First-principles data

[PW91] C54-titanium disilicide (001) surface, thickness t = 6.3 Å: work function = 3.77 eV [experiment: TiSi2 (Fddd): work function = 4.1 eV]
[PBEsol] TaW2C3 (11-20) surface [P-6m2], thickness t = 8.8 Å: work function = 4.53 eV